First-principles data

compound, symmetry, case, theory, remark, result
Sc2WO6, P42/mnm, "Nb at the W position (Nb_W), growth conditions giving the lowest defect formation energy", r²SCAN with HSE06 band edges, further charges may be stable, formation energy with Fermi level in mid gap 0.53 eV
CoNi2Zn4, I4/mmm, -, r²SCAN + spin-orbit coupling, -, "orbital moments (spins along [110], Co) 0.053 μB"
NaAu3Ge, Pa-3, -, r²SCAN, -, field gradient Vzz (Au) -18.4 ×10²¹ V/m²; field gradient's asymmetry (Au) 0.36
Sc6Fe2Ga, Immm, -, r²SCAN, -, Curie temperature 375 K; magnon bandwidth 518 meV; spin wave stiffness 649 meV Å²; exchange stiffness 3.0 pJ/m
Mg3AuAl3Ge2, P-62m, 197Au Mössbauer spectrum, r²SCAN, -, quadrupole splitting (Au) -0.45 mm/s; field gradient Vzz (Au) -4.27 ×10²¹ V/m²; field gradient's asymmetry (Au) 0.00
Pu4C2Cl5, Immm, -, r²SCAN, -, net magnetic moment 0.99 μB per atom
Na2CeSbTe4, P2/m, -, r²SCAN+rVV10, -, mean Bader basin volume (Na) 10.3 Å³; mean Bader basin volume (Ce) 22.7 Å³; mean Bader basin volume (Sb) 25.3 Å³; mean Bader basin volume (Te) 47.6 Å³
Pd7AuTe2, I4/mmm, -, r²SCAN, -, field gradient Vzz (Au) 1.57 ×10²¹ V/m²; field gradient's asymmetry (Au) 0.00; quadrupole coupling size (Au) 20.8 MHz; highest NQR line (Au) 10.4 MHz
3R-MoSe2, R3m, interstitial Mo, r²SCAN+rVV10 with HSE06 band edges, -, transition level above valence band (+3/+2) 0.03 eV; transition level above valence band (+2/+1) 0.38 eV
rhombohedral lanthanum aluminate, -, Sr-Sr pair (Sr_La–Sr_La), PBE0, the host may rearrange around Sr_La–Sr_La(+1), binding energy (positive if they attract) (Sr_La(0) + Sr_La(+1) → Sr_La–Sr_La(+1)) 0.33 eV
BaNi2S4, P21/m, -, HSE06 + spin-orbit coupling, -, "undoped conductivity over relaxation time (best conducting, 900 K) 8.2e-05 ×10¹⁸ per Ω m s; undoped conductivity over relaxation time (second, 900 K) 4e-05 ×10¹⁸ per Ω m s; undoped conductivity over relaxation time (third, 900 K) 3.5e-05 ×10¹⁸ per Ω m s"
TiNi9Al2, P4/mmm, -, r²SCAN + spin-orbit coupling, -, magnetic anisotropy constant -0.039 MJ/m³; magnetic anisotropy energy -0.0041 meV per magnetic atom
RbBe2MoF8, R-3, -, r²SCAN + spin-orbit coupling, -, magnetic anisotropy constant -0.33 MJ/m³; magnetic anisotropy energy -0.34 meV per magnetic atom
La(001)/LaScO3(010) (orthorhombic perovskite type) interface, -, -, r²SCAN+rVV10, this method failed a lab check: a work of adhesion's change between two substrates, work of separation 1.50 J/m²; work of adhesion (at most twice the metal's surface energy) 1.50 J/m²; contact angle 37 degrees
SrGe on ZnO(0001), -, -, r²SCAN, -, interface energy -1.05 J/m²
MgIrPd2B, P4/mmm, 193Ir Mössbauer spectrum, r²SCAN, -, quadrupole splitting (Ir) -3.51 mm/s; field gradient Vzz (Ir) -22.7 ×10²¹ V/m²; field gradient's asymmetry (Ir) 0.00